{"formula": "Sc₂TcIn", "sg": "P4/mmm, #123", "xc": "the learned potential PET-MAD, at its own relaxed structure and not DFT's", "MLIP-relaxed volume [Å^3/atom]": 19.43, "formation energy ΔE_f with structures relaxed and evaluated by a machine-learned interatomic potential [eV atom⁻¹]": -0.441, "ΔE_MLIP vs. competing phases (all phases MLIP-relaxed) [meV atom⁻¹]": 7}
{"formula": "Ba2N3", "sg": "P-1", "xc": "LDA", "total magnetic moment per atom [μB per atom]": 0.00}
{"formula": "NaBe₄P₃", "sg": "R3̄m, #166", "xc": "r2SCAN, of the electrons alone, at long wavelengths", "Δn": 0.286, "refractive index (RI)": 2.757}
{"formula": "KLiP2O6", "sg": "P21/c", "xc": "r2SCAN+rVV10", "calculated minimum direct band gap [eV]": 6.09}